Simulation summary

r²SCAN run on low-density amorphous structure of InGaZnO₄ at 5.53 grams per cubic centimetre, In atom (neighbours O at 2.08, 2.10 and 2.24 Å; H at 1.68 Å; nearest metal In at 3.37 Å; 1.68 Å from the defect) at an O vacancy with one H 2.4 Å away (charge 0; as H on metal; the missing O was bonded to 2 In and 1 Zn; the metals nearest to the vacant site are In at 1.9 Å, In at 2.3 Å, Zn at 2.4 Å, In at 3.2 Å and Zn at 3.3 Å) (remark: not checked against measurements; a learned potential made the glass; this method's Ga and In couplings were 30 to 70% too small in two measured radicals; the isotropic part lacks core polarization; this form is never the stable one in HSE06) finished: isotropic hyperfine interaction with the indium-115 nucleus = -176 MHz, A_min(¹¹⁵In) (hyperfine principal value of smallest magnitude) = -164 MHz, ¹¹⁵In A-tensor principal value (middle by absolute value) = -180 MHz, ¹¹⁵In A-tensor principal value (largest by absolute value) = -185 MHz